compound, symmetry, functional, result
C20H16Br2CuN8S2, P-1, r2SCAN+rVV10, main component Vzz of the EFG tensor at Cu -3.34 ×10²¹ V/m²; ηQ(Cu) 0.18; abs(CQ) for Cu 17.8 MHz; maximum copper nuclear quadrupole resonance (NQR) frequency 8.93 MHz; main component Vzz of the EFG tensor at S 18.8 ×10²¹ V/m²; ηQ(S) 0.87
Cr5 Fr1 Se8, C2/m, DFT-r2SCAN, main component Vzz of the EFG tensor at Fr 19.9 ×10²¹ V/m²; ηQ(Fr) 0.56
P1 Rh2 Si1 Yb1, I4mm, DFT-r2SCAN, main component Vzz of the EFG tensor at Rh -1.43 ×10²¹ V/m²; ηQ(Rh) 0.44; main component Vzz of the EFG tensor at Si 1.54 ×10²¹ V/m²; ηQ(Si) 0.00; main component Vzz of the EFG tensor at P 1.93 ×10²¹ V/m²; ηQ(P) 0.00
Mo1 Zn3 Zr4, P4/mmm, DFT-r2SCAN, main component Vzz of the EFG tensor at Mo 8.43 ×10²¹ V/m²; ηQ(Mo) 0.00; abs(CQ) for Mo 4.48 MHz; maximum molybdenum nuclear quadrupole resonance (NQR) frequency 1.34 MHz